1. Nb2NaO4Br3 in Cmm2: HSE06 calculated direct gap Eg^dir 1.66 eV
2. TaTlF6 in R-3: r²SCAN average volume per atom 16 Å³/atom